Computed values

[DFT (PBEsol)] CdCl6CsY (P312, trigonal), lattice fixed to that of CsYCdBr6: minimum optical phonon frequency ω_min at the Γ point (imaginary modes negative) = 19.52 cm^-1, ⟨ε_∞⟩ = 2.495, polarization-averaged long-wavelength refractive index = 1.579, birefringence (n_e − n_o) = -0.119
[HSE06 hybrid DFT] Fe2CrCSn (P4/mmm), -3% uniaxial strain along [001] (remark: doubtful): elastic strain energy = 7.128 meV per atom, stress along the uniaxial loading direction (positive for tension) = -5.748 GPa
[HSE06 hybrid DFT] Cu2O3Sr (Pmmn, orthorhombic), [001] axis strained uniaxially by -0.5%: mean atomic volume = 13.2 Å^3/atom
[r²SCAN+D3(BJ)] 1T-HfSe2 (P-3m1, trigonal), strained +2.4% in shear between [1-100] and [11-20]: mean nearest-neighbour (NN) spacing = 2.652 Å, distance from hafnium to the closest atom in its first coordination shell = 2.652 Å, maximum first-shell bond length around hafnium = 2.673 Å
[DFT (PBEsol)] Al2Ba2Ga2SSe7 (Cm, monoclinic): longitudinal wave velocity of the polycrystalline aggregate = 3.432 km s⁻¹, aggregate shear-wave velocity V_S = 1.931 km s⁻¹, θ_D from the mean sound velocity = 211.6 K
[r2SCAN meta-GGA] Mg2O3Zn (Cmcm, orthorhombic): mean atomic volume = 9.4 Å^3/atom
[r2SCAN meta-GGA] AlCOY (R-3m, rhombohedral): mean atomic volume = 13.4 Å^3/atom
[DFT-LDA] Al2GaIn2Sb5 (R3m, rhombohedral), P = 2 GPa (remark: doubtful: the gap is so narrow that the bands may be crossed or inverted): theoretical direct gap E_g,dir = 0.034 eV